DFT results

RbNa2Bi(010) surface in Pmmn, 10.8-Å-thick slab by HSE06 → VBM depth below vacuum 3.0 eV
TaCu3Zn2 in P4/mmm, neutral Zn-on-Cu antisite (14-fold site), 24-atom cell by r2SCAN+SOC → electronic density of states near the Fermi level (within about 0.4 eV) 0.368 states/eV per atom
AuGaSe2(010) surface in Pna2_1, 4.3-Å-thick slab by r2SCAN → surface energy 0.0 J m⁻²
MnNi3(100) surface in I4/mmm, 3.5-Å-thick slab by r2SCAN (remark: not the ground state; doubtful: it includes the strain energy of another functional's geometry) → surface energy 2.1 J m⁻²
Bi2InSe4I in C2/m, neutral Se vacancy (next to 2 Bi and 1 In), 24-atom cell, from the pure elements by PET-MAD-S 1.6 (machine-learned potential) → defect formation enthalpy ΔH_f 2.0 eV
MgIn3Sn2(010) surface in Cmmm, 14.3-Å-thick slab by HSE06 → WF 4.1 eV
Mg2RhAl3 in P6_3/mmc, V_Mg^{0}, pure-element reservoirs, 36-atom supercell by HSE06 (remark: doubtful: it includes the strain energy of another functional's geometry) → defect formation enthalpy ΔH_f 1.8 eV
YWO4 in C2/c by HISS → electronic density of states near the Fermi level (within about 0.4 eV) 0.190 states/eV per atom
B5N3As2 in Cm by LDA (remark: doubtful: it includes the strain energy of another functional's geometry) → formation enthalpy -0.4 eV per atom
Ti3WIr2, (110) film, ~9 Å slab cut parallel to {110} of the cubic parent structure, with Rh occupying the outermost Ir sites by rev-vdW-DF2 → electronic density of states near the Fermi level (within about 0.2 eV) 0.966 states/eV per atom
Zr4Ru in R-3m by r2SCAN → formation enthalpy -0.3 eV per atom
MnFe3Co3 in Fmm2 by r2SCAN → electronic density of states near the Fermi level (within about 0.4 eV) 0.626 states/eV per atom, spin polarization near the Fermi level -17.42 %, largest atomic spin magnetic moment 2.773 μB